Simulation summary

compound & space group & system & method & remark & result \\
\hline
Mg3MoO6 & R-3, No. 148 & (01-12) face & r2SCAN & - & semilocal ionisation energy 6.18 eV; semilocal electron affinity 3.37 eV \\
fcc Cu(111)/SnSe(100) [Pnma] & - & - & r²SCAN+rVV10 & - & shortest distance across 2.54 Å; interface dipole 0.784 eV \\
monoclinic PbTi3O7(100)/orthorhombic Rb2PtS2(001) junction & - & - & r²SCAN+rVV10 with HSE06 band edges & - & valence offset (film less substrate) -2.03 eV; conduction offset (film less substrate) -1.16 eV \\
fcc Al(110)/triclinic Ca2V2O7(101) contact, coincidence cell 3 & - & - & r²SCAN+rVV10 with HSE06 band edges & this method failed a lab check: a barrier's change between two metals on one substrate & electron barrier 0.655 eV; hole barrier 3.85 eV \\